[HISS] C5FeO5 (space group #15), -1% isotropic strain within the (001) plane (remark: doubtful): m_h* (harmonic average over directions) = 6.359 m0
[r2SCAN meta-GGA] Sr2Y2O2S3 (space group C2/m) (remark: doubtful): m_e* = 0.75 m0
[vdW-DF2] Y3NiZn2Al3 (space group P-62m), +2% uniaxial strain along [0001], other dimensions held: average DOS within approximately ±0.2 eV of the Fermi level = 0.736 states/eV per atom, strain-induced change in total energy = 2.592 meV/atom, uniaxial stress σ (positive in tension) = 1.894 GPa
[DFT (PBEsol)] Hg2PbBi5 (space group #8): mean distance between the lead site and the 8 closest atoms = 3.351 angstrom
[rVV10] C4MnNS5 (space group #15), at 4 GPa: cell length a = 12.05 angstrom, b-axis lattice constant = 6.720 angstrom, unit-cell edge length c = 10.35 angstrom, density = 2.333 g/cc, average nearest-neighbour interatomic distance = 1.561 angstrom, shortest Mn nearest-neighbour distance = 1.698 angstrom
[DFT-LDA] Ta2NbMo3 (space group I4/mmm), I4/mmm order with 67% unlike pairs (remark: doubtful: it includes the strain energy of another functional's geometry): energy difference ΔE with respect to the P4/mmm ordered configuration = 1.423 meV/atom
[r2SCAN meta-GGA] BaSrAg2O8 (space group #1), lattice fixed to that of BaSrCu2O8: computed minimum direct band gap = 1.002 eV
[HSE06 hybrid DFT] CeAu2Si2 (space group #139) (remark: doubtful: it includes the strain energy of another functional's geometry): heat of formation = -0.64 eV/atom
[r2SCAN meta-GGA] MgCdZn2O4 (space group #160), -2% strain applied along the [0001] axis: computed E_gap = 0.91 eV
[r2SCAN meta-GGA] MgPb3Se2Te2 (space group #35): median optical transition energy E_med = 2.978 eV
[vdW-DF-cx] Ni5Au (space group #123): heat of formation = 0.11 eV/atom
[HSE06 hybrid DFT] ordered Ge1.5Si1.5N4 (space group #5), lattice fixed to that of Sn3Si3N8: computed E_gap = 2.79 eV